First-principles data

Formula  Case  Functional  Remark  Si-I separation at the saddle point (bond formed in the reaction) [Å]  Silicon-iodine distance in the transition-state geometry, for the bond that breaks [Å]  Si-Si distance at the transition state (a bond that the reaction breaks, shortest of 3) [Å]  Si-Si distance at the transition state (a bond that the reaction breaks, longest of 3) [Å]  Lower bound on the imaginary frequency of the first-order saddle point [cm-1]
Si(100)-(2×1) slab fully I-capped at the dimers, one I per dimer atom  etch step (*Si)2(*SiI)SiI → the surface without it + SiI2(g) (SiI2 leaving, with its neighbour's I), surface unit cell of 1.18 nm²  r2SCAN+rVV10  includes the strain of a crowded layer; the saddle may be that of another motion  2.51  4.06  3.41  4.72  26